Computed values

1. tetragonal LiRe$_{2}$Al in P4mm: DFT-PBEsol calculated band gap E$_{g}$ 0.00 eV
2. monoclinic PbLu$_{5}$Y$_{6}$O$_{18}$ in Pm: DFT-r2SCAN calculated band gap E$_{g}$ 0.88 eV
3. ScAlN2 in R-3m: DFT-HSE06 calculated band gap E$_{g}$ 1.92 eV
4. rhombohedral Sr$_{3}$BeO$_{4}$ in R$\bar{3}$c: DFT-HSE06 calculated band gap E$_{g}$ 4.88 eV
5. monoclinic Rb$_{2}$MgZn$_{2}$Sn$_{2}$S$_{8}$ in C2: DFT-HSE06 calculated band gap E$_{g}$ 2.57 eV
6. tetragonal Bi$_{2}$GeTeO$_{8}$ in I$\bar{4}$: DFT-HSE06 calculated band gap E$_{g}$ 2.96 eV
7. monoclinic SrCu$_{2}$SiSe$_{4}$ in C2: r²SCANh calculated band gap E$_{g}$ 1.82 eV
8. rhombohedral SbB$_{3}$O$_{6}$ in R32: DFT-HSE06 calculated band gap E$_{g}$ 5.73 eV